Task: estimate the PET-OMat-S (machine-learned potential) result for a neutral Rb vacancy in Rb3NbSeTe3 (R3m) (32-atom cell, from the pure elements).
Answer: E_f 2.2 eV

Q: What does r2SCAN give for the neutral Pb_Si defect (site 4 of 5) in PbSi₅Ge₆ (No. 156) (relative to the pure elements, supercell of 36 atoms) (remark: doubtful: the cell's symmetry or starting geometry may have kept it from a lower structure)?
A: The E_f is 0.7 eV.

Task: estimate the MS1 result for the neutral V_Si defect in Ge₃Si (No. 26) (32-site supercell, μ_Ge at the Ge-rich limit) (remark: doubtful: it includes the strain energy of another functional's geometry).
Answer: E_f 3.1 eV

Q: What does LDA give for the neutral Ni_Cu defect in Ni₂CuAl₂ (No. 160) (relative to the pure elements, supercell of 35 atoms) (remark: doubtful: it includes the strain energy of another functional's geometry)?
A: The E_f is -0.2 eV.

Q: What does r2SCAN give for the neutral V_Zn defect (next to 3 S and 1 Se) in Cd₂Zn₃S₂Se₃ (No. 8) (relative to the pure elements, supercell of 30 atoms)?
A: The E_f is 4.1 eV.

Task: estimate the PBEsol result for the neutral V_Ba defect (4-fold site) in BaSn₂O₃ (No. 5) (relative to the pure elements, supercell of 36 atoms).
Answer: E_f 6.6 eV

Task: estimate the r2SCAN result for the neutral V_Se defect (site 1 of 3) in Cd₅ZnS₃Se₃ (No. 146) (relative to the pure elements, supercell of 24 atoms).
Answer: E_f 2.9 eV

Task: estimate the r2SCAN result for the neutral Cdᵢ defect in CdSn₅Te₆ (No. 12) (relative to the pure elements, supercell of 36 atoms) (remark: doubtful).
Answer: E_f 1.5 eV

Task: estimate the PBEsol result for the neutral Ge_Ir defect in Sc₃Ir₃BGe₂ (No. 157) (relative to the pure elements, supercell of 27 atoms).
Answer: E_f 1.6 eV

Q: What does OFR2 give for the neutral Au_In defect in CrAu₆In (No. 123) (relative to the pure elements, supercell of 32 atoms) (remark: not the ground state; doubtful: it includes the strain energy of another functional's geometry)?
A: The E_f is 0.4 eV.

Task: estimate the HSE06+D3(BJ) result for the neutral V_Pt defect (next to 2 S, 3 Se and 1 Te) in Pt₅S₂Se₆Te₂ (No. 8) (relative to the pure elements, supercell of 30 atoms) (remark: doubtful: it includes the strain energy of another functional's geometry).
Answer: E_f 3.7 eV

Task: estimate the r2SCAN result for the neutral V_Ag defect in Pt₄Ag (No. 166) (35-site supercell, μ_Ag at the Ag-rich limit).
Answer: E_f 0.9 eV

Task: estimate the r2SCAN+rVV10 result for the neutral V_Sn defect (3-fold site) in PbCdSn₂S₄ (No. 6) (relative to the pure elements, supercell of 32 atoms).
Answer: E_f 0.8 eV

Task: estimate the HSE06 result for the neutral V_Se defect (site 1 of 3) in Pt₄S₂Se₃Te₃ (No. 6) (relative to the pure elements, supercell of 24 atoms) (remark: doubtful: it includes the strain energy of another functional's geometry).
Answer: E_f 1.5 eV

Task: estimate the r2SCAN result for the neutral V_Fe defect in LaFeO₃ (No. 74) (relative to the pure elements, supercell of 40 atoms).
Answer: E_f 3.0 eV

Q: What does LDA give for a neutral Sn interstitial in SnGe5 (P-3m1) (36-atom cell, Sn-rich) (remark: doubtful: it includes the strain energy of another functional's geometry)?
A: The E_f is 1.9 eV.

Task: estimate the PBEsol result for a neutral H vacancy (site 3 of 3) in CaB2H8 (P42/m) (44-atom cell, from the pure elements).
Answer: E_f 2.0 eV

Task: estimate the r2SCAN result for the neutral In_Ga defect (site 1 of 2) in InCu₃Ga₄O₈ (No. 25) (relative to the pure elements, supercell of 32 atoms).
Answer: E_f 1.5 eV

Task: estimate the PET-OMat-S (machine-learned potential) result for the neutral S_Ti defect in TiS₂ (No. 87) (36-site supercell, μ_Ti at the Ti-rich limit).
Answer: E_f 7.2 eV

Task: estimate the PBEsol result for a neutral Sb-on-Ga antisite (site 4 of 4) in In4Ga4As3Sb5 (P1) (32-atom cell, from the pure elements) (remark: doubtful).
Answer: E_f 1.5 eV

Task: estimate the PBEsol result for a neutral Co vacancy (next to 4 Co and 4 Fe) in FeCo2 (P4/mmm) (24-atom cell, Co-rich).
Answer: E_f 1.3 eV

Q: What does optPBE-vdW give for the neutral Ir_La defect in LaIr₂Ga₂ (No. 129) (relative to the pure elements, supercell of 30 atoms) (remark: doubtful: it includes the strain energy of another functional's geometry)?
A: The E_f is 4.9 eV.

Task: estimate the rVV10 result for a neutral Te vacancy in Mo2SSe2Te (Pmn21) (24-atom cell, from the pure elements).
Answer: E_f 1.9 eV

Task: estimate the PET-OMat-S (machine-learned potential) result for a neutral N vacancy (next to 5 Ti and 1 Zr) in HfZr3Ti4N4 (Pm) (24-atom cell, from the pure elements).
Answer: E_f 4.1 eV